## La2YAg3 (P4/mmm)
r2SCAN meta-GGA results
interband part of Im ε(ω) at a photon energy of 3 eV: 7.2
interband part of Im ε(ω) at a photon energy of 5 eV: 5.5